[DFT-r2SCAN] NiRhPb3 (space group Pnma), (100) face (remark: on (100), S next to Pb, H to Rh): barrier to splitting gaseous H2S in r2SCAN = 0.21 eV, barrier to splitting adsorbed H2S in r2SCAN = 0.36 eV, transition-state energy for splitting H2S in r2SCAN = 0.21 eV, energy of H2S's fragments side by side in r2SCAN = -0.46 eV
[DFT-r2SCAN] Mn7Pd9 (space group I4/mmm), (111) face (remark: on (111), with the saddle 0.32 eV below the gas): barrier to splitting gaseous H2S in r2SCAN = 0.00 eV